* LaCoRuP2 (lanthanum cobalt ruthenium phosphide) (I-4m2, tetragonal): r2SCAN imaginary part of the interband dielectric function at 0.5 eV 47, imaginary part of the interband dielectric function at 0.75 eV 28, imaginary part of the interband dielectric function at 1 eV 23, imaginary part of the interband dielectric function at 1.25 eV 23, imaginary part of the interband dielectric function at 1.5 eV 19, imaginary part of the interband dielectric function at 2 eV 15
* Ir2Ba2Si2B (C2/m, monoclinic): r2SCAN imaginary part of the interband dielectric function at 0.5 eV 11, imaginary part of the interband dielectric function at 0.75 eV 16, imaginary part of the interband dielectric function at 1 eV 15, imaginary part of the interband dielectric function at 1.25 eV 13, imaginary part of the interband dielectric function at 1.5 eV 11, imaginary part of the interband dielectric function at 2 eV 11
* VMnSb (vanadium manganese antimonide) (F-43m, cubic): r2SCAN imaginary part of the interband dielectric function at 0.5 eV 13, imaginary part of the interband dielectric function at 0.75 eV 14, imaginary part of the interband dielectric function at 1 eV 11, imaginary part of the interband dielectric function at 1.25 eV 11, imaginary part of the interband dielectric function at 1.5 eV 12, imaginary part of the interband dielectric function at 2 eV 14
* TlCuPaS4 (thallium copper protactinium sulfide) (P21/m, monoclinic): r2SCAN imaginary part of the interband dielectric function at 3 eV 4.5, imaginary part of the interband dielectric function at 5 eV 7.3
* Tm-Cu-In compound Tm2Cu2In (P4/mbm, tetragonal): r2SCAN imaginary part of the interband dielectric function at 0.5 eV 53, imaginary part of the interband dielectric function at 0.75 eV 30, imaginary part of the interband dielectric function at 1 eV 32, imaginary part of the interband dielectric function at 1.25 eV 29, imaginary part of the interband dielectric function at 1.5 eV 20, imaginary part of the interband dielectric function at 2 eV 15
* MgRuRh6 (P4/mmm): r2SCAN imaginary part of the interband dielectric function at 0.5 eV 121, imaginary part of the interband dielectric function at 0.75 eV 97, imaginary part of the interband dielectric function at 1 eV 94, imaginary part of the interband dielectric function at 1.25 eV 89, imaginary part of the interband dielectric function at 1.5 eV 63, imaginary part of the interband dielectric function at 2 eV 36
* Rh2NiGa (Fm-3m): r2SCAN imaginary part of the interband dielectric function at 0.5 eV 8.2, imaginary part of the interband dielectric function at 0.75 eV 11, imaginary part of the interband dielectric function at 1 eV 25, imaginary part of the interband dielectric function at 1.25 eV 45, imaginary part of the interband dielectric function at 1.5 eV 40, imaginary part of the interband dielectric function at 2 eV 36
* Sr-Au-In-Sn compound Sr2Au3In4Sn (P-4m2, tetragonal): r2SCAN imaginary part of the interband dielectric function at 0.5 eV 71, imaginary part of the interband dielectric function at 0.75 eV 52, imaginary part of the interband dielectric function at 1 eV 28, imaginary part of the interband dielectric function at 1.25 eV 18, imaginary part of the interband dielectric function at 1.5 eV 21, imaginary part of the interband dielectric function at 2 eV 14
* La2Zn3Ga (Fmmm): r2SCAN imaginary part of the interband dielectric function at 0.5 eV 71, imaginary part of the interband dielectric function at 0.75 eV 35, imaginary part of the interband dielectric function at 1 eV 28, imaginary part of the interband dielectric function at 1.25 eV 25, imaginary part of the interband dielectric function at 1.5 eV 22, imaginary part of the interband dielectric function at 2 eV 16
* Pd6Ga2P (P-62m): r2SCAN imaginary part of the interband dielectric function at 0.5 eV 56, imaginary part of the interband dielectric function at 0.75 eV 35, imaginary part of the interband dielectric function at 1 eV 18, imaginary part of the interband dielectric function at 1.25 eV 14, imaginary part of the interband dielectric function at 1.5 eV 16, imaginary part of the interband dielectric function at 2 eV 28
* Sr-Au-Zn-Sn compound Sr2Au4ZnSn3 (P-4m2, tetragonal): r2SCAN imaginary part of the interband dielectric function at 3 eV 8.8, imaginary part of the interband dielectric function at 5 eV 5.6
* Ba-Zr-Ir compound BaZrIr (P4/nmm, tetragonal): r2SCAN imaginary part of the interband dielectric function at 0.5 eV 22, imaginary part of the interband dielectric function at 0.75 eV 19, imaginary part of the interband dielectric function at 1 eV 21, imaginary part of the interband dielectric function at 1.25 eV 21, imaginary part of the interband dielectric function at 1.5 eV 19, imaginary part of the interband dielectric function at 2 eV 9.1
* Mg-Ga-Sn compound Mg9GaSn2 (P4/mmm, tetragonal): r2SCAN imaginary part of the interband dielectric function at 0.5 eV 41, imaginary part of the interband dielectric function at 0.75 eV 16, imaginary part of the interband dielectric function at 1 eV 20, imaginary part of the interband dielectric function at 1.25 eV 48, imaginary part of the interband dielectric function at 1.5 eV 31, imaginary part of the interband dielectric function at 2 eV 38
* Er2Rh3Ge (erbium rhodium germanide) (R-3m, rhombohedral): r2SCAN imaginary part of the interband dielectric function at 0.5 eV 33, imaginary part of the interband dielectric function at 0.75 eV 40, imaginary part of the interband dielectric function at 1 eV 34, imaginary part of the interband dielectric function at 1.25 eV 33, imaginary part of the interband dielectric function at 1.5 eV 31, imaginary part of the interband dielectric function at 2 eV 24
* BaPd4BiAs2 (P4/mmm): r2SCAN imaginary part of the interband dielectric function at 0.5 eV 28, imaginary part of the interband dielectric function at 0.75 eV 27, imaginary part of the interband dielectric function at 1 eV 28, imaginary part of the interband dielectric function at 1.25 eV 25, imaginary part of the interband dielectric function at 1.5 eV 24, imaginary part of the interband dielectric function at 2 eV 9.9
* Zr5Sb3Se (P63/mcm, hexagonal): r2SCAN imaginary part of the interband dielectric function at 0.5 eV 60, imaginary part of the interband dielectric function at 0.75 eV 40, imaginary part of the interband dielectric function at 1 eV 35, imaginary part of the interband dielectric function at 1.25 eV 38, imaginary part of the interband dielectric function at 1.5 eV 29, imaginary part of the interband dielectric function at 2 eV 14
* Rb3Y2ZrS6 (rubidium yttrium zirconium sulfide) (C2/m, monoclinic): r²SCAN+rVV10 imaginary part of the interband dielectric function at 0.5 eV 0.84, imaginary part of the interband dielectric function at 0.75 eV 0.09, imaginary part of the interband dielectric function at 1 eV 0.00, imaginary part of the interband dielectric function at 1.25 eV 0.03, imaginary part of the interband dielectric function at 1.5 eV 0.32, imaginary part of the interband dielectric function at 2 eV 0.37
* Sr-Pd-Ga compound Sr2PdGa10 (I4/mmm, tetragonal): r2SCAN imaginary part of the interband dielectric function at 3 eV 18, imaginary part of the interband dielectric function at 5 eV 5.5
* Sr-Ni-Bi compound SrNi4Bi12 (Im-3, cubic): r²SCAN+rVV10 imaginary part of the interband dielectric function at 3 eV 19, imaginary part of the interband dielectric function at 5 eV 4.9
* Ba2NiPaO6 (Fm-3m): r²SCAN+U imaginary part of the interband dielectric function at 3 eV 0.40, imaginary part of the interband dielectric function at 5 eV 3.9
* Ni4ZnN (nickel zinc nitride) (C2/c, monoclinic): r2SCAN imaginary part of the interband dielectric function at 0.5 eV 61, imaginary part of the interband dielectric function at 0.75 eV 42, imaginary part of the interband dielectric function at 1 eV 33, imaginary part of the interband dielectric function at 1.25 eV 28, imaginary part of the interband dielectric function at 1.5 eV 25, imaginary part of the interband dielectric function at 2 eV 19
* Lu6FeSb2 (lutetium iron antimonide) (P-62m, hexagonal): r2SCAN imaginary part of the interband dielectric function at 3 eV 12, imaginary part of the interband dielectric function at 5 eV 8.7
* Y-Zr-Ru compound YZr3Ru4 (R-3m, rhombohedral): r2SCAN imaginary part of the interband dielectric function at 0.5 eV 15, imaginary part of the interband dielectric function at 0.75 eV 22, imaginary part of the interband dielectric function at 1 eV 21, imaginary part of the interband dielectric function at 1.25 eV 25, imaginary part of the interband dielectric function at 1.5 eV 31, imaginary part of the interband dielectric function at 2 eV 19
* Sc-Ni-Zn compound Sc2NiZn (P4/mmm, tetragonal): r2SCAN imaginary part of the interband dielectric function at 0.5 eV 61, imaginary part of the interband dielectric function at 0.75 eV 20, imaginary part of the interband dielectric function at 1 eV 18, imaginary part of the interband dielectric function at 1.25 eV 13, imaginary part of the interband dielectric function at 1.5 eV 8.4, imaginary part of the interband dielectric function at 2 eV 11
* ordered Ta0.5Nb0.5Ir (P4/mmm, tetragonal): r2SCAN imaginary part of the interband dielectric function at 3 eV 26, imaginary part of the interband dielectric function at 5 eV 13
* Sc-Zr-Ir compound Sc2ZrIr3 (Cmmm, orthorhombic): r2SCAN imaginary part of the interband dielectric function at 3 eV 13, imaginary part of the interband dielectric function at 5 eV 16
* Ca2Ag (C2/m): r2SCAN imaginary part of the interband dielectric function at 3 eV 2.1, imaginary part of the interband dielectric function at 5 eV 2.6
* CaTi2Rh2 (I4/mmm): r2SCAN imaginary part of the interband dielectric function at 3 eV 14, imaginary part of the interband dielectric function at 5 eV 11
* LiLa2Al3 (R-3m): r2SCAN imaginary part of the interband dielectric function at 3 eV 11, imaginary part of the interband dielectric function at 5 eV 6.2
* Ni-Cu-Au compound Ni2Cu3Au4 (C2/m, monoclinic): r2SCAN imaginary part of the interband dielectric function at 0.5 eV 28, imaginary part of the interband dielectric function at 0.75 eV 25, imaginary part of the interband dielectric function at 1 eV 25, imaginary part of the interband dielectric function at 1.25 eV 26, imaginary part of the interband dielectric function at 1.5 eV 27, imaginary part of the interband dielectric function at 2 eV 18
* ZrBi (P4/nmm): r²SCAN+rVV10 imaginary part of the interband dielectric function at 3 eV 15, imaginary part of the interband dielectric function at 5 eV 13
* CaHfBi2 (R3m): r²SCAN+rVV10 imaginary part of the interband dielectric function at 0.5 eV 10, imaginary part of the interband dielectric function at 0.75 eV 11, imaginary part of the interband dielectric function at 1 eV 24, imaginary part of the interband dielectric function at 1.25 eV 21, imaginary part of the interband dielectric function at 1.5 eV 16, imaginary part of the interband dielectric function at 2 eV 9.0